Simulation summary

Crystal  Space group  Case  Method  Result  measured
Ti3In  Cmcm, orthorhombic  -  LAK  density of states within about 0.4 eV of the Fermi level 1.053 states/eV per atom  -
CuSnSb  P3m1, trigonal  neutral Vac_Sb, periodic cell with 27 atoms  DFT-LDA  density of states within about 0.4 eV of the Fermi level 0.401 states/eV per atom  -
Ta4WSe10  -  Nb_Ta (site 4 of 4) in a sheet, 1/8 substitution  r2SCAN meta-GGA  density of states within about 0.4 eV of the Fermi level 0.421 states/eV per atom  -
CdPd17Te12  Amm2  -  DFT (PBEsol)  density of states within about 0.4 eV of the Fermi level 0.505 states/eV per atom  -
Nb13Au3  Pmmm, orthorhombic  -  r2SCAN meta-GGA  density of states within about 0.4 eV of the Fermi level 1.027 states/eV per atom  -
Cd4SnS3Te2  Cm, monoclinic  -  HSE06 hybrid DFT  density of states within about 0.4 eV of the Fermi level 0.119 states/eV per atom  -
Rh4Pt5  I4/mmm  -  mBEEF  density of states within about 0.4 eV of the Fermi level 1.460 states/eV per atom  -
Pt2Ni2Cu2Al9  P-3m1, trigonal  Zn_Al (next to 6 Ni), 1/27 substitution  DFT (PBEsol)  density of states within about 0.4 eV of the Fermi level 0.223 states/eV per atom  -
MgYCu4  F-43m, cubic  -  HSE06 hybrid DFT  density of states within about 0.4 eV of the Fermi level 0.335 states/eV per atom  -
In3NAsSb  Imm2, orthorhombic  S_N, 1/5 substitution  r2SCAN meta-GGA  density of states within about 0.4 eV of the Fermi level 0.134 states/eV per atom  -
FeNb2O6  C2/m, monoclinic  -  DFT-LDA  density of states within about 0.4 eV of the Fermi level 0.439 states/eV per atom; spin polarisation near the Fermi level -99.98 %; largest spin moment on one atom 3.573 μB  FeNb2O6 (Pbcn): ordered moment = 3.87 μB (for Fe, 4.2 K)
FeSi2  P4/mmm, tetragonal  Ru_Fe, 1/8 substitution  r2SCAN meta-GGA  density of states within about 0.4 eV of the Fermi level 0.387 states/eV per atom  -
Ti2PBi  P63/mmc  Te substituting for P, 1 in 8  r2SCAN meta-GGA  density of states within about 0.4 eV of the Fermi level 0.485 states/eV per atom  -
Heusler TiCu2Al  -  Nb_Cu, 1/16 substitution  rev-vdW-DF2  density of states within about 0.4 eV of the Fermi level 0.502 states/eV per atom  -
SnPtS3Te  Cm, monoclinic  neutral Vac_S (site 3 of 6), periodic cell with 24 atoms  optB88-vdW  density of states within about 0.4 eV of the Fermi level 0.173 states/eV per atom  -
TiAgAl2  P4/mmm, tetragonal  neutral Vac_Ti, periodic cell with 32 atoms  HSEsol  density of states within about 0.4 eV of the Fermi level 0.338 states/eV per atom  -